Task: estimate the r2SCAN+rVV10 result for Be (P6₃/mmc, No. 194).
Answer: ρ_calc 1.90 g/cc, energy relative to the most stable decomposition products 33 meV/atom, cohesive energy (E_coh) 3.85 eV/atom and D(E_F) 0.06 per eV per atom
In the lab, Be (hcp, P63/mmc) shows a cohesive energy of 78 kcal/mol, or 3.38 eV per atom (heat of sublimation). In the lab, Be (α, P63/mmc) shows a density of 1.85 g/cm³.

Task: estimate the the study of a defect (r2SCAN, against HSE06's band edges) result for the Si_P defect in Al₃InP₄ (Pmn2₁, No. 31).
Answer: E_f(defect) at E_F = (E_V + E_C)/2 for the most favorable chemical potentials 1.47 eV

Q: What does HSE give for CsNbWO5F2 (P1)?
A: The theoretical energy gap is 4.19 eV.

Q: What does r²SCAN give for the Rh₂BaSe₄(201) surface (P2₁/m, No. 11)?
A: The ionisation energy is 4.24 eV.

Task: estimate the r²SCAN result for the N₆H₂₄Tl₃Mg₈RuF₂₇(110) surface (P1, No. 1) (remark: perhaps lowered by a distortion).
Answer: surface energy γ 0.66 J m⁻²

Q: What does r2SCAN+rVV10 give for Ag₂SrGeS₄ (I222, No. 23)?
A: The mean atomic volume is 22.1 Å3/atom.

Task: estimate the RPBE result for the (10-11) surface of La2Rh3Si (R-3m).
Answer: RPBE molecular adsorption energy of N₂ -0.81 eV

Task: estimate the r²SCAN result for Al₂Pt₅Hf (I4/mmm, No. 139).
Answer: theoretical energy gap 0.00 eV